crystal; system; method; remark; result
clean W(110); "reaction AlCl3 → AlCl2* + Cl* at a full inhibitor layer of aniline (bound by aniline → C6H6N* + ½ H2; 2.7 per nm²), less one molecule per cell,, 1.48 nm² periodic slab, gas held at 10 Pa"; transition-state theory on rev-vdW-DF2//r2SCAN+rVV10; "not checked against measurements; the product can fall back, so it assumes a further step that takes 1 s; with estimated vibrations"; "log10 of the net rate per site in s⁻¹ at 150 °C, for this reaction in the absence of competing ones 0.1; log10 of the net rate per site in s⁻¹ at 250 °C, for this reaction in the absence of competing ones 0.1; log10 of the net rate per site in s⁻¹ at 350 °C, for this reaction in the absence of competing ones 0.1"
amorphous HfO2 with 6.7 OH/nm²; (dimethylamino)dimethyl(3,3,3-trifluoropropyl)silane adsorbed, in-plane cell area 1.19 nm²; transition-state theory on HSE06-D3(BJ)//r2SCAN+rVV10; "not checked against measurements; one patch of a glass that a learned potential made"; "Arrhenius E_a for molecular desorption at 250 °C 1.31 eV; lg(k_des/s⁻¹), molecular desorption, T = 150 °C 4.6; lg(k_des/s⁻¹), molecular desorption, T = 250 °C 7.6; lg(k_des/s⁻¹), molecular desorption, T = 350 °C 9.6; lg(k_des/s⁻¹), molecular desorption, T = 450 °C 11.0"
(101) face of α-cristobalite (SiO2) bearing 4.9 single silanol groups per square nanometer; (1-ethyl-1,4-cyclohexadiene)(ethylbenzene)ruthenium adsorbed, 1.63 nm² periodic slab, gas held at 10 Pa; transition-state theory on rev-vdW-DF2//r2SCAN+rVV10; not checked against measurements; log10 of the equilibrium fractional coverage of the molecular (non-dissociated) precursor state at 250 °C, ignoring its reactions -7.7
bare TiN(100); "reaction [C4H10Si]H* + Ru(EtCp)2 → [C4H10Si]Ru(EtCp)* + EtCpH (Ru(EtCp)2 = bis(ethylcyclopentadienyl)ruthenium) at a full inhibitor layer of butylsilane (bound by SiH3(nBu) → SiC4H11* + ½ H2; 5.6 per nm²), 1.78 nm² cell, gas at 10 Pa"; transition-state theory on optB88-vdW//r2SCAN+rVV10; "not checked against measurements; from a constrained structure, not a true saddle; other bonds change too; the final products' energy is unknown; with estimated vibrations"; "log10 of the net rate per site in s⁻¹ at 150 °C, for this reaction in the absence of competing ones -85.8; log10 of the net rate per site in s⁻¹ at 250 °C, for this reaction in the absence of competing ones -69.6; log10 of the net rate per site in s⁻¹ at 350 °C, for this reaction in the absence of competing ones -58.6"
clean Cu(111); "reaction MoO2Cl2 → MoO2Cl* + Cl* at a full inhibitor layer of acetic acid (bound by AcOH → C2H3O2* + ½ H2; 6.7 per nm²), less one molecule per cell,, 1.48 nm² periodic slab, gas held at 10 Pa"; transition-state theory on optB88-vdW//r2SCAN+rVV10; "not checked against measurements; a small barrier may precede the bound state; from a constrained structure, not a true saddle; the inhibitors move aside, over an unknown barrier; the top is only an upper limit; the top may be a constrained point on the way into the layer; with estimated vibrations"; "log10[k(400 °C)/s⁻¹] for the adsorbed precursor state reacting 6.0; log10(forward TOF / s⁻¹) at 400 °C, without the back reaction 1.0"
clean Ru(0001); "tris(acetylacetonato)rhodium adsorbed on a full inhibitor layer of aniline (bound by aniline → C6H6N* + ½ H2; 1.9 per nm²), in-plane cell area 1.57 nm²"; optB88-vdW//r2SCAN+rVV10; not checked against measurements; adsorption energy of the intact molecule, negative when bound -1.17 eV